At the r2SCAN level, selenium-site bromine (site 1 of 2) in Zn3Se2Te [P3m1] (1 in 8) shows a ΔE_sub of 1.48 eV.

According to PBEsol, zirconium-site scandium (next to 2 N and 2 Ru) in RuZr4N2 [Cmcm] (1 in 16) (remark: doubtful: it relaxed to a cell whose proportions differ from the given one's by over 8%) has a ΔE_sub of 0.24 eV.

At the MACE-MPA-0 (machine-learned potential) level, Hf substituting for Ta in TaNbRu6 [I4/mmm] (1 in 4) shows a ΔE_sub of -0.12 eV.

At the HSE06 level, magnesium-site manganese in AlZr6Mg [P4/mmm] (1 in 4) shows a ΔE_sub of -0.04 eV.